Formula; Symmetry; Case; Theory; Remark; Pair interaction energy (negative = attractive) [eV]
Bi2Ag4Sb2TeSe7; P1; two solute atoms near each other; DFT-PBEsol; doubtful: the reference from which the result counts may be unsound; 0.059
Al7In4GeAs10Sb2; Pm; two solute atoms near each other; PET-OMat-S (machine-learned potential); -; -0.015
Au5Ba2Rb13Br10; P1; two solute atoms near each other; PET-OMat-S (machine-learned potential); -; 0.739
HfW2MoSi7As; Cmmm; far pair; DFT-r2SCAN; doubtful; 0.113
Hf10MoGe5; C2/m; close pair; r²SCAN+SOC; doubtful: it includes the strain energy of another functional's geometry; -0.560
Cu5SbAs2Se8; P1; dopants far apart; HISS; doubtful: it includes the strain energy of another functional's geometry; -1.441
Zn2Ag4YSr9; Cm; pair arrangement: intermediate; r²SCAN+SOC; doubtful: it includes the strain energy of another functional's geometry; 0.101
Pd8CdTe6; Cm; two solute atoms near each other; DFT-PBEsol; doubtful: the reference from which the result counts may be unsound; 0.181